Calculated properties

crystal  space group  theory  result
tetragonal Pb4P  I4/mmm, tetragonal  PET-MAD-S 1.6 (machine-learned potential)  compression modulus 30 GPa
orthorhombic CuAlF4  Cmmm, orthorhombic  SevenNet-l3i5 (machine-learned potential)  mean atomic volume 12.5 Å³ per atom